DFT results

formula  space group  system  theory  remark  ω$_{max}$(Γ) [1/cm]
HgInPTe  R3m  -1.5% (10$\bar{1}$0) biaxial strain  DFT (PBEsol)  without LO-TO splitting  295
Au$_{2}$PdSn  R3m  -  DFT (PBEsol)  without LO-TO splitting  179
LaScP$_{2}$  P4/mmm  -  PET-MAD-S 1.6 (machine-learned potential)  without LO-TO splitting  310
TiTaMoRu  P4mm  -  SevenNet-l3i5 (machine-learned potential)  without LO-TO splitting  266
HfZr$_{2}$Al  I4/mmm  -  PET-MAD-S 1.6 (machine-learned potential)  without LO-TO splitting  242
Ge$_{3}$As$_{4}$  I$\bar{4}$3d  -  DFT (r2SCAN)  without LO-TO splitting  264
ScAgCd$_{2}$  Fm$\bar{3}$m  biaxially strained by +1.6% in the (111) plane, cell otherwise fixed  HSEsol  without LO-TO splitting  213
LiZrPtTl  F-43m  -  DFT (PBEsol)  without LO-TO splitting  356
Mg$_{3}$Zn$_{4}$S$_{5}$Se$_{2}$  R3m  -  DFT (r2SCAN)  without LO-TO splitting  403
Nb$_{2}$PdNiZn$_{2}$In$_{2}$  P$\bar{4}$m2  -  DFT (PBEsol)  without LO-TO splitting  229
AuPd  I4$_{1}$/amd  -  EAM (force field)  without LO-TO splitting  168
ScAgCuIn  F$\bar{4}$3m  -2% (001) biaxial strain  DFT (r2SCAN)  without LO-TO splitting  220
NbMoNiAl  F$\bar{4}$3m  -  PET-OMat-S (machine-learned potential)  without LO-TO splitting  287
CsPbBiBr$_{6}$  P312  with the lattice vectors of CsPbBiCl$_{6}$  DFT (r2SCAN)  without LO-TO splitting  160
Ta$_{2}$TiSi$_{2}$C$_{5}$  P3m1  -  DFT (r2SCAN)  without LO-TO splitting  777
Y$_{6}$WO$_{12}$  R$\bar{3}$  -2.4% strain applied along the [0001] axis  hybrid DFT (HSE06)  without LO-TO splitting  836